DFT results

* beta-Si₃N₄, Hf at the Si position, charge -2: DFT (PBEsol) (remark: its small supercell probably lowers the symmetry) on-site force constant of Hf (softest direction) 19.1 eV/Å², on-site force constant of Hf (intermediate direction) 37.2 eV/Å², on-site force constant of Hf (stiffest direction) 37.7 eV/Å²